First-principles data

Crystal & Space group & Case & Theory & Remark & Result \\
\hline
tetragonal SrTiO3 & I4/mcm & Os on Ti's site, net spin 2 μB at charge +2 and 3 μB at charge +1 & HISS & depends on the cell's size; may include a distortion of the host itself; such values missed their lab check & vertical emission energy if radiative (electron capture at charge +2) 1.59 eV; vertical photoionization energy (electron release from charge +1) 3.58 eV; vertical emission energy if radiative (hole capture at charge +1) 0.47 eV; vertical photoionization energy (hole release from charge +2) 2.47 eV \\
4H-SiC & P63mc & As on Si's site next to a vacancy of Si, on the hexagonal site of Si and the quasi-cubic site of Si, net spin 2 μB at charge +1 and 3 μB at charge 0, in a metastable form at charge +1 & HISS & the same atoms are lower as another defect; may be a broken-symmetry spin state; the spin is unsure; such values missed their lab check & vertical emission energy if radiative (electron capture at charge +1) 2.19 eV; vertical photoionization energy (electron release from charge 0) 2.87 eV; vertical emission energy if radiative (hole capture at charge 0) 0.81 eV; vertical photoionization energy (hole release from charge +1) 1.49 eV \\
corundum (alumina) & - & hydrogen–carbon complex (H$_{\mathrm{i}}$–C$_{\mathrm{O}}$), N↑ − N↓ equivalent to 1 μB at q = 0 and 0 μB at q = -1 & DD-r²SCAN & such values missed their lab check & vertical emission energy if radiative (electron capture at charge 0) 3.60 eV; vertical photoionization energy (electron release from charge -1) 6.95 eV; vertical emission energy if radiative (hole capture at charge -1) 3.20 eV; vertical photoionization energy (hole release from charge 0) 6.54 eV \\
wurtzite gallium nitride & P6$_3$mc & nitrogen–germanium complex (N$_{\mathrm{i}}$–Ge$_{\mathrm{Ga}}$), N↑ − N↓ equivalent to 1 μB at q = +1 and 0 μB at q = 0 & HSE06 & such energies were too low in their lab check & vertical emission energy if radiative (electron capture at charge +1) 0.61 eV; vertical photoionization energy (electron release from charge 0) 2.21 eV; vertical emission energy if radiative (hole capture at charge 0) 1.00 eV; vertical photoionization energy (hole release from charge +1) 2.60 eV \\
bixbyite indium oxide & - & iridium atom occupying an indium lattice site, 6-fold O-coordinated In site, mean distance 2.18 Å, total magnetic moment 2 μB for q = +2 and 1 μB for q = +1 & HSE06 & the host also self-traps holes; such energies were too low in their lab check & vertical emission energy if radiative (hole capture at charge +1) 0.44 eV; vertical photoionization energy (hole release from charge +2) 1.97 eV \\
baddeleyite-type hafnium oxide & - & vacancy–titanium complex (V$_{\mathrm{O}}$–Ti$_{\mathrm{Hf}}$), 3-fold Hf-coordinated O site, mean distance 2.08 Å, total magnetic moment 0 μB for q = +2 and 1 μB for q = +1 & HSE06 & such energies were too low in their lab check & vertical emission energy if radiative (electron capture at charge +2) 1.59 eV; vertical photoionization energy (electron release from charge +1) 3.67 eV \\
β-Ga2O3 & C2/m & Cd on Ga's site, on the Ga site with 6 O neighbours at a mean 2.00 Å, net spin 1 μB at charge 0 and 0 μB at charge -1 & HSE06 & the host also self-traps holes; such energies were too low in their lab check & vertical emission energy if radiative (hole capture at charge -1) 0.26 eV; vertical photoionization energy (hole release from charge 0) 1.72 eV \\
rutile germanium dioxide & P4$_2$/mnm & mercury atom occupying a germanium lattice site, N↑ − N↓ equivalent to 0 μB at q = +2 and 1 μB at q = +1 & DD-r²SCAN & such values missed their lab check & vertical emission energy if radiative (electron capture at charge +2) 3.57 eV; vertical photoionization energy (hole release from charge +2) 1.43 eV \\
low quartz (silica) & - & magnesium–fluorine complex (Mg$_{\mathrm{Si}}$–F$_{\mathrm{O}}$), N↑ − N↓ equivalent to 0 μB at q = +1 and 1 μB at q = 0 & HSE06 & it has rearranged away from the named sites; such energies were too low in their lab check & vertical emission energy if radiative (electron capture at charge +1) 1.06 eV; vertical photoionization energy (hole release from charge +1) 6.77 eV \\
wurtzite AlN & P63mc & K on Al's site, net spin 1 μB at charge -1 and 0 μB at charge -2 & HSE06 & such energies were too low in their lab check & vertical emission energy if radiative (electron capture at charge -1) 2.52 eV; vertical photoionization energy (electron release from charge -2) 4.17 eV; vertical emission energy if radiative (hole capture at charge -2) 1.42 eV; vertical photoionization energy (hole release from charge -1) 3.07 eV \\
zinc-blende gallium phosphide & F-43m & rhodium atom occupying a gallium lattice site, N↑ − N↓ equivalent to 1 μB at q = +1 and 0 μB at q = 0 & r2SCAN & the spin is unsure; a lower electronic state was found; such energies were too low in their lab check & vertical emission energy if radiative (electron capture at charge +1) 1.20 eV; vertical photoionization energy (electron release from charge 0) 1.67 eV; vertical emission energy if radiative (hole capture at charge 0) 0.18 eV; vertical photoionization energy (hole release from charge +1) 0.65 eV \\
zinc-blende CdTe & F-43m & interstitial Te, net spin 1 μB at charge +1 and 0 μB at charge 0 & r2SCAN & such energies were too low in their lab check & vertical emission energy if radiative (electron capture at charge +1) 0.76 eV; vertical photoionization energy (hole release from charge +1) 0.41 eV \\
rutile TiO2 & P42/mnm & Mo on Ti's site, net spin 1 μB at charge +1 and 2 μB at charge 0 & HSE06 & depends on the cell's size; the host also self-traps holes; such energies were too low in their lab check & vertical emission energy if radiative (hole capture at charge 0) 1.63 eV; vertical photoionization energy (hole release from charge +1) 3.42 eV \\
beta-Si3N4 & P63/m & Ti on Si's site next to a vacancy of N, on the N site with 3 Si neighbours at a mean 1.73 Å, net spin 0 μB at charge -1 and 1 μB at charge -2, in a metastable form at charge -2 & r2SCAN & such energies were too low in their lab check & vertical emission energy if radiative (electron capture at charge -1) 0.72 eV; vertical photoionization energy (electron release from charge -2) 1.97 eV; vertical emission energy if radiative (hole capture at charge -2) 3.02 eV; vertical photoionization energy (hole release from charge -1) 4.27 eV \\
zinc-blende boron nitride & - & manganese atom occupying a boron lattice site, overall spin moment 1 μB when the defect charge is +1, 2 μB when it is 0, metastable arrangement when it is 0 & r2SCAN & a lower electronic state was found; such energies were too low in their lab check & vertical emission energy if radiative (electron capture at charge +1) 2.32 eV; vertical photoionization energy (electron release from charge 0) 3.59 eV; vertical emission energy if radiative (hole capture at charge 0) 1.40 eV; vertical photoionization energy (hole release from charge +1) 2.67 eV \\
HfZrO4 & Pc & S on O's site, on the O site with 2 Hf + 2 Zr neighbours at a mean 2.19 Å, net spin 0 μB at charge +4 and 1 μB at charge +3, in a metastable form at charge +3 & HISS & it has rearranged away from the named sites; one charge is never the lowest (negative U); an unsure charge correction; such values missed their lab check & vertical emission energy if radiative (electron capture at charge +4) 0.72 eV; vertical photoionization energy (electron release from charge +3) 6.14 eV \\
hexagonal lanthanum oxide & P-3m1 & bismuth atom occupying a lanthanum lattice site, overall spin moment 0 μB when the defect charge is 0, 1 μB when it is -1, metastable arrangement when it is 0 & r2SCAN & one charge is never the lowest (negative U); the host also self-traps holes; such energies were too low in their lab check & vertical emission energy if radiative (hole capture at charge -1) 2.01 eV \\
magnesium oxide (MgO) & Fm-3m & rhenium atom occupying a magnesium lattice site, N↑ − N↓ equivalent to 1 μB at q = +4 and 2 μB at q = +3 & DD-r²SCAN & an unsure charge correction; such values missed their lab check & vertical emission energy if radiative (electron capture at charge +4) 6.36 eV; vertical photoionization energy (hole release from charge +4) 2.26 eV \\
zinc-blende ZnS & F-43m & vacancy of Zn, net spin 0 μB at charge 0 and 1 μB at charge -1 & DD-r²SCAN & one charge is never the lowest (negative U); such values missed their lab check & vertical emission energy if radiative (electron capture at charge 0) 0.28 eV; vertical photoionization energy (hole release from charge 0) 3.65 eV \\
calcium fluoride (CaF$_2$) & Fm-3m & lanthanum atom occupying a calcium lattice site, overall spin moment 1 μB when the defect charge is 0, 0 μB when it is -1, metastable arrangement when it is 0 & DD-r²SCAN & such values missed their lab check & vertical emission energy if radiative (electron capture at charge 0) 0.61 eV; vertical photoionization energy (electron release from charge -1) 3.23 eV; vertical emission energy if radiative (hole capture at charge -1) 9.53 eV; vertical photoionization energy (hole release from charge 0) 12.15 eV \\
diamond cubic silicon & Fd-3m & carbon–indium complex (C$_{\mathrm{i}}$–In$_{\mathrm{Si}}$), N↑ − N↓ equivalent to 1 μB at q = 0 and 0 μB at q = -1 & r2SCAN & such energies were too low in their lab check & vertical emission energy if radiative (electron capture at charge 0) 0.25 eV; vertical photoionization energy (electron release from charge -1) 0.41 eV; vertical emission energy if radiative (hole capture at charge -1) 0.36 eV; vertical photoionization energy (hole release from charge 0) 0.52 eV \\
wurtzite zinc oxide & - & hydrogen–nitrogen complex (H$_{\mathrm{i}}$–N$_{\mathrm{O}}$), overall spin moment 1 μB when the defect charge is +1, 0 μB when it is 0, metastable arrangement when it is 0 & r2SCAN & one charge would lose its carrier to a band; such energies were too low in their lab check & vertical emission energy if radiative (electron capture at charge +1) 1.01 eV; vertical photoionization energy (hole release from charge +1) 0.24 eV \\
molybdenite (molybdenum disulfide) & P6$_3$/mmc & titanium atom occupying a molybdenum lattice site, N↑ − N↓ equivalent to 0 μB at q = 0 and 1 μB at q = -1 & HISS & such values missed their lab check & vertical emission energy if radiative (electron capture at charge 0) 1.21 eV; vertical photoionization energy (electron release from charge -1) 1.26 eV; vertical emission energy if radiative (hole capture at charge -1) 0.07 eV; vertical photoionization energy (hole release from charge 0) 0.11 eV \\
monoclinic zirconia & - & selenium atom occupying an oxygen lattice site, 3-fold Zr-coordinated O site, mean distance 2.09 Å, total magnetic moment 0 μB for q = 0 and 1 μB for q = -1 & HSE06 & the host also self-traps holes; such energies were too low in their lab check & vertical emission energy if radiative (hole capture at charge -1) 4.22 eV \\